DFT results

When Sc₆RuSn₂ (P-62m) is calculated with r2SCAN, the mean atoms-in-molecules (AIM) basin volume for Sc is 13.5 Å³, the mean atoms-in-molecules (AIM) basin volume for Ru is 41.0 Å³ and the mean atoms-in-molecules (AIM) basin volume for Sn is 40.4 Å³.
When Sc6C2ON2 (C2/m) is calculated with r2SCAN, the mean atoms-in-molecules (AIM) basin volume for Sc is 10.2 Å³, the mean atoms-in-molecules (AIM) basin volume for C is 16.9 Å³, the mean atoms-in-molecules (AIM) basin volume for O is 13.1 Å³ and the mean atoms-in-molecules (AIM) basin volume for N is 15.1 Å³.
When Y₂PdSn₆ (Cmmm) is calculated with r2SCAN, the mean atoms-in-molecules (AIM) basin volume for Y is 17.3 Å³, the mean atoms-in-molecules (AIM) basin volume for Pd is 20.6 Å³ and the mean atoms-in-molecules (AIM) basin volume for Sn is 28.3 Å³.
When C₆H₇NO₃S (Pca2₁) is calculated with r2SCAN+rVV10, the mean atoms-in-molecules (AIM) basin volume for C is 11.6 Å³, the mean atoms-in-molecules (AIM) basin volume for H is 4.5 Å³, the mean atoms-in-molecules (AIM) basin volume for O is 17.2 Å³, the mean atoms-in-molecules (AIM) basin volume for N is 13.0 Å³ and the mean atoms-in-molecules (AIM) basin volume for S is 5.2 Å³.
When TaCoZn₂ (P4mm) is calculated with r2SCAN, the mean atoms-in-molecules (AIM) basin volume for Ta is 15.5 Å³, the mean atoms-in-molecules (AIM) basin volume for Co is 13.1 Å³ and the mean atoms-in-molecules (AIM) basin volume for Zn is 13.8 Å³.
When Au₇Sb (C2/m) is calculated with r2SCAN, the mean atoms-in-molecules (AIM) basin volume for Au is 18.4 Å³ and the mean atoms-in-molecules (AIM) basin volume for Sb is 19.1 Å³.
We ran r2SCAN+U on Cu₂Mn₃O₈ (C2/m) and found that its mean atoms-in-molecules (AIM) basin volume for Cu is 9.6 Å³, its mean atoms-in-molecules (AIM) basin volume for Mn is 6.7 Å³ and its mean atoms-in-molecules (AIM) basin volume for O is 11.5 Å³.
When Na₅CrCl₈ (Cmmm) is calculated with r2SCAN+U+rVV10, the mean atoms-in-molecules (AIM) basin volume for Na is 9.0 Å³, the mean atoms-in-molecules (AIM) basin volume for Cr is 9.2 Å³ and the mean atoms-in-molecules (AIM) basin volume for Cl is 33.5 Å³.
We ran r2SCAN+rVV10 on C₇H₆CuN₅ (P2₁) and found that its mean atoms-in-molecules (AIM) basin volume for Cu is 13.5 Å³, its mean atoms-in-molecules (AIM) basin volume for C is 10.3 Å³, its mean atoms-in-molecules (AIM) basin volume for N is 12.4 Å³ and its mean atoms-in-molecules (AIM) basin volume for H is 6.3 Å³.
When Y₂Bi (P4/nmm) is calculated with r2SCAN+rVV10, the mean atoms-in-molecules (AIM) basin volume for Y is 20.7 Å³ and the mean atoms-in-molecules (AIM) basin volume for Bi is 44.6 Å³.
We ran r2SCAN+rVV10 on ordered Cs₀.₅Li₀.₅BiSe₂ (Cmcm) and found that its mean atoms-in-molecules (AIM) basin volume for Cs is 36.2 Å³, its mean atoms-in-molecules (AIM) basin volume for Li is 3.6 Å³, its mean atoms-in-molecules (AIM) basin volume for Bi is 24.5 Å³ and its mean atoms-in-molecules (AIM) basin volume for Se is 36.2 Å³.
We ran r2SCAN+rVV10 on NbTe5 (Cmcm) and found that its mean atoms-in-molecules (AIM) basin volume for Nb is 15.2 Å³ and its mean atoms-in-molecules (AIM) basin volume for Te is 35.2 Å³.
We ran r2SCAN on TbCo₂Ge₂ (I4/mmm) and found that its mean atoms-in-molecules (AIM) basin volume for Tb is 16.5 Å³, its mean atoms-in-molecules (AIM) basin volume for Co is 13.6 Å³ and its mean atoms-in-molecules (AIM) basin volume for Ge is 17.7 Å³.
We ran r2SCAN+U on VO₂(M1) (P2₁/c) and found that its mean atoms-in-molecules (AIM) basin volume for V is 6.9 Å³ and its mean atoms-in-molecules (AIM) basin volume for O is 11.4 Å³.
When Ca₃Cu₄Sb₄ (P-3m1) is calculated with r2SCAN, the mean atoms-in-molecules (AIM) basin volume for Ca is 14.5 Å³, the mean atoms-in-molecules (AIM) basin volume for Cu is 18.4 Å³ and the mean atoms-in-molecules (AIM) basin volume for Sb is 34.7 Å³.
We ran r2SCAN on TaMn₄Al (F-43m) and found that its mean atoms-in-molecules (AIM) basin volume for Ta is 16.1 Å³, its mean atoms-in-molecules (AIM) basin volume for Mn is 13.3 Å³ and its mean atoms-in-molecules (AIM) basin volume for Al is 10.3 Å³.
When Ba₃Cu₂Zn₂P₄ (P-3m1) is calculated with r2SCAN, the mean atoms-in-molecules (AIM) basin volume for Ba is 25.9 Å³, the mean atoms-in-molecules (AIM) basin volume for Cu is 17.0 Å³, the mean atoms-in-molecules (AIM) basin volume for Zn is 15.1 Å³ and the mean atoms-in-molecules (AIM) basin volume for P is 27.2 Å³.
We ran r2SCAN on ZrTi₄Ru (C2/m) and found that its mean atoms-in-molecules (AIM) basin volume for Zr is 17.2 Å³, its mean atoms-in-molecules (AIM) basin volume for Ti is 14.6 Å³ and its mean atoms-in-molecules (AIM) basin volume for Ru is 27.8 Å³.
We ran r2SCAN+U on Rb₂CrF₆ (Fm-3m) and found that its mean atoms-in-molecules (AIM) basin volume for Rb is 24.9 Å³, its mean atoms-in-molecules (AIM) basin volume for Cr is 6.3 Å³ and its mean atoms-in-molecules (AIM) basin volume for F is 15.6 Å³.
When Nb2Cr4Si3C3 (C2/c) is calculated with r2SCAN, the mean atoms-in-molecules (AIM) basin volume for Nb is 12.6 Å³, the mean atoms-in-molecules (AIM) basin volume for Cr is 8.9 Å³, the mean atoms-in-molecules (AIM) basin volume for Si is 15.1 Å³ and the mean atoms-in-molecules (AIM) basin volume for C is 9.7 Å³.
We ran r2SCAN+rVV10 on Eu2GeSe4 (P21/m) and found that its mean atoms-in-molecules (AIM) basin volume for Eu is 21.0 Å³, its mean atoms-in-molecules (AIM) basin volume for Ge is 14.7 Å³ and its mean atoms-in-molecules (AIM) basin volume for Se is 33.0 Å³.
We ran r2SCAN on YAu₈In₂ (C2/m) and found that its mean atoms-in-molecules (AIM) basin volume for Y is 14.4 Å³, its mean atoms-in-molecules (AIM) basin volume for Au is 20.8 Å³ and its mean atoms-in-molecules (AIM) basin volume for In is 17.0 Å³.
We ran r2SCAN on LaPtBN (P4/nmm) and found that its mean atoms-in-molecules (AIM) basin volume for La is 19.3 Å³, its mean atoms-in-molecules (AIM) basin volume for Pt is 18.2 Å³, its mean atoms-in-molecules (AIM) basin volume for B is 5.3 Å³ and its mean atoms-in-molecules (AIM) basin volume for N is 15.2 Å³.
We ran r2SCAN on CaAgZnAl (F-43m) and found that its mean atoms-in-molecules (AIM) basin volume for Ca is 12.7 Å³, its mean atoms-in-molecules (AIM) basin volume for Ag is 24.4 Å³, its mean atoms-in-molecules (AIM) basin volume for Zn is 21.0 Å³ and its mean atoms-in-molecules (AIM) basin volume for Al is 18.5 Å³.